Calculated properties

compound & symmetry & case & functional & result \\
\hline
HgP2 & Pna2_1, No. 33 & temperature: 300, bands: hse06, carriers: holes, doping: 19 & AMSET without the carriers' screening of phonons (r2SCAN's bands fitted to HSE06's, with spin-orbit coupling) & AMSET thermopower at 300 K for 10¹⁹ cm⁻³ hole doping 309 μV K⁻¹; (S²σ)_max for hole doping (AMSET, T = 300 K) 15.7 μW/(cm K²); p-type PF_max (AMSET, best axis, 300 K) 19.5 μW/(cm K²); p-type power factor anisotropy at 300 K (AMSET, best-axis peak over worst-axis value at the same doping) 1.7; figure of merit zT at 300 K and optimal hole doping, using an assumed value of κl 0.34 \\
alpha-As2Te3 & C2/m & temperature: 300, bands: hse06, carriers: holes, doping: 19 & AMSET without the carriers' screening of phonons (r2SCAN's bands fitted to HSE06's, with spin-orbit coupling) & AMSET thermopower at 300 K for 10¹⁹ cm⁻³ hole doping 217 μV K⁻¹; (S²σ)_max for hole doping (AMSET, T = 300 K) 19.2 μW/(cm K²); p-type PF_max (AMSET, best axis, 300 K) 28.6 μW/(cm K²); p-type power factor anisotropy at 300 K (AMSET, best-axis peak over worst-axis value at the same doping) 9.2; figure of merit zT at 300 K and optimal hole doping, using an assumed value of κl 0.48 \\
Cs2KSb & P6_3/mmc, No. 194 & temperature: 300, bands: hse06, carriers: holes, doping: 19 & AMSET without the carriers' screening of phonons (r2SCAN's bands fitted to HSE06's, with spin-orbit coupling) & AMSET thermopower at 300 K for 10¹⁹ cm⁻³ hole doping 447 μV K⁻¹; (S²σ)_max for hole doping (AMSET, T = 300 K) 2.0 μW/(cm K²); p-type PF_max (AMSET, best axis, 300 K) 3.1 μW/(cm K²); p-type power factor anisotropy at 300 K (AMSET, best-axis peak over worst-axis value at the same doping) 2.4; figure of merit zT at 300 K and optimal hole doping, using an assumed value of κl 0.06 \\
LiAgSn2Si3As6 & I222, No. 23 & temperature: 300, bands: hse06, carriers: holes, doping: 19 & AMSET without the carriers' screening of phonons (r2SCAN's bands fitted to HSE06's, with spin-orbit coupling) & AMSET thermopower at 300 K for 10¹⁹ cm⁻³ hole doping 328 μV K⁻¹; (S²σ)_max for hole doping (AMSET, T = 300 K) 18.2 μW/(cm K²); p-type PF_max (AMSET, best axis, 300 K) 26.1 μW/(cm K²); p-type power factor anisotropy at 300 K (AMSET, best-axis peak over worst-axis value at the same doping) 3.6; figure of merit zT at 300 K and optimal hole doping, using an assumed value of κl 0.45 \\
PbS2 & P2 & temperature: 300, bands: hse06, carriers: holes, doping: 19 & AMSET (r2SCAN's bands fitted to HSE06's, with spin-orbit coupling) & AMSET thermopower at 300 K for 10¹⁹ cm⁻³ hole doping 255 μV K⁻¹ \\
BaLaThCu3Sb4 & Cc, No. 9 & temperature: 300, bands: hse06, carriers: holes, doping: 19 & AMSET without the carriers' screening of phonons (r2SCAN's bands fitted to HSE06's, with spin-orbit coupling) & AMSET thermopower at 300 K for 10¹⁹ cm⁻³ hole doping 326 μV K⁻¹; (S²σ)_max for hole doping (AMSET, T = 300 K) 34.1 μW/(cm K²); p-type PF_max (AMSET, best axis, 300 K) 35.2 μW/(cm K²); p-type power factor anisotropy at 300 K (AMSET, best-axis peak over worst-axis value at the same doping) 1.1; figure of merit zT at 300 K and optimal hole doping, using an assumed value of κl 0.60 \\
TlCuO & I-4m2 & temperature: 300, bands: hse06, carriers: holes, doping: 19 & AMSET without the carriers' screening of phonons (r2SCAN's bands fitted to HSE06's, with spin-orbit coupling) & AMSET thermopower at 300 K for 10¹⁹ cm⁻³ hole doping 385 μV K⁻¹; (S²σ)_max for hole doping (AMSET, T = 300 K) 5.5 μW/(cm K²); p-type PF_max (AMSET, best axis, 300 K) 6.5 μW/(cm K²); p-type power factor anisotropy at 300 K (AMSET, best-axis peak over worst-axis value at the same doping) 1.8; figure of merit zT at 300 K and optimal hole doping, using an assumed value of κl 0.13 \\
Cu2CdP8 & P2_1/c, No. 14 & temperature: 300, bands: hse06, carriers: holes, doping: 19 & AMSET without the carriers' screening of phonons (r2SCAN's bands fitted to HSE06's, with spin-orbit coupling) & AMSET thermopower at 300 K for 10¹⁹ cm⁻³ hole doping 273 μV K⁻¹; (S²σ)_max for hole doping (AMSET, T = 300 K) 12.9 μW/(cm K²); p-type PF_max (AMSET, best axis, 300 K) 17.9 μW/(cm K²); p-type power factor anisotropy at 300 K (AMSET, best-axis peak over worst-axis value at the same doping) 2.2; figure of merit zT at 300 K and optimal hole doping, using an assumed value of κl 0.26 \\